Formula  Symmetry  Case  Functional  Remark  Result
Sr$_{3}$Ga$_{4}$Ge$_{4}$  C2/m, no. 12  -  DFT-r2SCAN  -  nearest neighbours (Ge–Ge) 2.52 Å; nearest neighbours (Ga–Ge) 2.53 Å; nearest neighbours (Sr–Ga) 3.16 Å; nearest neighbours (Sr–Ge) 3.20 Å
HfPdIn  P$\bar{6}$2m, no. 189  -  DFT-r2SCAN  -  electrons per atom (filled shells, Hf 5d) 2.9; band centre from the Fermi level (filled shells, Hf 5d) -2.55 eV; electrons per atom (filled shells, Pd 4d) 9.2; band centre from the Fermi level (filled shells, Pd 4d) -4.03 eV; electrons per atom (filled shells, In 5s) 1.1; band centre from the Fermi level (filled shells, In 5s) -6.57 eV
VNi14Sn  P4/mmm  -  DFT-r2SCAN  -  field gradient Vzz (V) -1.30 ×10²¹ V/m²; field gradient's asymmetry (V) 0.00; quadrupole coupling size (V) 1.63 MHz; highest NQR line (V) 0.350 MHz; field gradient Vzz (Sn) 2.16 ×10²¹ V/m²; field gradient's asymmetry (Sn) 0.00
BaTa$_{2}$O$_{3}$(AsO$_{4}$)$_{2}$  R$\bar{3}$m, no. 166  -  r2SCAN shifted to the HSE06 gap  -  refractive index at 589 nm (across c) 1.89; refractive index at 589 nm (along c) 1.87
TbCd3  Cmcm  -  DFT-r2SCAN  -  colour CIELAB (L*) 81; colour CIELAB (a*) 1; colour CIELAB (b*) 6; colour CIELAB (C*) 7
La$_{2}$UPuN$_{6}$  P2$_{1}$/c, no. 14  -  DFT-r2SCAN  -  energy of formation -1.49 eV per atom
TlTa(AsO$_{4}$)$_{2}$  P$\bar{3}$m1, no. 164  -  DFT-r2SCAN  -  electron density of states mass 1.9 m_e; effective density of conduction states at 300 K 6.6e+19 per cm³; distance to the next conduction band 0.40 eV; hole mass 5.9 m_e; hole density of states mass 9.5 m_e; effective density of valence states at 300 K 7.4e+20 per cm³
ErMoB₄  Pbam  -  GW (G0W0@r2SCAN)  4f levels left out  theoretical band gap 0.42 eV
CuCd2F8  C2/m  -  DFT-r2SCAN  -  hole mass (along c) 1.4 m_e; hole mass (normal to the bc plane) 8.9 m_e
RbBiCr4O14  P21/c  -  DFT-r2SCAN  -  theoretical least direct gap with spin-orbit coupling 2.42 eV
RuRh$_{3}$In$_{4}$  P4/mmm, no. 123  99Ru Mössbauer spectrum  DFT-r2SCAN  -  isomer shift against Ru metal (Ru) -0.80 mm/s; quadrupole coupling (Ru) 0.23 mm/s; field gradient Vzz (Ru) 2.97 ×10²¹ V/m²; field gradient's asymmetry (Ru) 0.00
Sc$_{5}$AsTe$_{5}$  C2/m, no. 12  -  r2SCAN+rVV10  -  resistivity times mean free path along worst axis 33.2 ×10⁻¹⁶ Ω m²